{"compound": "Cd₃ZnSe₄", "space_group": "#215", "system": "selenium-on-cadmium antisite", "method": "the study of a defect in DD-RSH-CAM (with r²SCAN+rVV10's lattice and size correction)", "defect's donor level by DD-RSH-CAM, below the conduction-band bottom [eV]": 1.45, "defect's acceptor level by DD-RSH-CAM, above the valence-band top [eV]": 2.01, "defect's deepest level by DD-RSH-CAM, from the nearer band edge [eV]": 0.78}
{"compound": "Mg₃CdS₄", "space_group": "#215", "system": "lithium replacing magnesium", "method": "the study of a defect in DD-RSH-CAM (with r²SCAN's lattice and size correction)", "defect's donor level by DD-RSH-CAM, below the conduction-band bottom [eV]": 3.18, "defect's acceptor level by DD-RSH-CAM, above the valence-band top [eV]": 1.54, "defect's deepest level by DD-RSH-CAM, from the nearer band edge [eV]": 1.54}
{"compound": "HZO", "space_group": "#14", "system": "zirconium-on-hafnium antisite", "method": "the study of a defect in DD-RSH-CAM (in r²SCAN's lattice)", "defect's donor level by DD-RSH-CAM, below the conduction-band bottom [eV]": 5.38, "defect's acceptor level by DD-RSH-CAM, above the valence-band top [eV]": 5.92, "defect's deepest level by DD-RSH-CAM, from the nearer band edge [eV]": 1.19}
{"compound": "alpha-phosphorus sesquisulfide", "system": "sulfur self-interstitial", "method": "the study of a defect in DD-RSH-CAM (with r²SCAN+rVV10's lattice and size correction)", "defect's donor level by DD-RSH-CAM, below the conduction-band bottom [eV]": 3.32, "defect's acceptor level by DD-RSH-CAM, above the valence-band top [eV]": 3.87, "defect's deepest level by DD-RSH-CAM, from the nearer band edge [eV]": 0.87}
{"compound": "Lu2Ge2O7", "space_group": "C2/m", "system": "Lu on Ge's site", "method": "the study of a defect in DD-RSH-CAM (with r²SCAN's lattice and size correction)", "defect's donor level by DD-RSH-CAM, below the conduction-band bottom [eV]": 5.03, "defect's acceptor level by DD-RSH-CAM, above the valence-band top [eV]": 2.79, "defect's deepest level by DD-RSH-CAM, from the nearer band edge [eV]": 2.79}
{"compound": "CO2", "space_group": "Pa-3", "system": "Be on C's site", "method": "the study of a defect in DD-RSH-CAM (with r²SCAN+rVV10's lattice and size correction)", "defect's donor level by DD-RSH-CAM, below the conduction-band bottom [eV]": 7.43, "defect's acceptor level by DD-RSH-CAM, above the valence-band top [eV]": 5.26, "defect's deepest level by DD-RSH-CAM, from the nearer band edge [eV]": 5.26}
{"compound": "Ba2AsS3I", "space_group": "Pnma", "system": "Ba vacancy", "method": "the study of a defect in DD-RSH-CAM (with r²SCAN+rVV10's lattice and size correction)", "defect's donor level by DD-RSH-CAM, below the conduction-band bottom [eV]": 2.91, "defect's acceptor level by DD-RSH-CAM, above the valence-band top [eV]": 1.22, "defect's deepest level by DD-RSH-CAM, from the nearer band edge [eV]": 1.22}
{"compound": "alpha-tetraphosphorus pentasulfide", "system": "fluorine at an interstitial site", "method": "the study of a defect in DD-RSH-CAM (with r²SCAN+rVV10's lattice and size correction)", "defect's donor level by DD-RSH-CAM, below the conduction-band bottom [eV]": 1.99, "defect's acceptor level by DD-RSH-CAM, above the valence-band top [eV]": 1.98, "defect's deepest level by DD-RSH-CAM, from the nearer band edge [eV]": 1.98}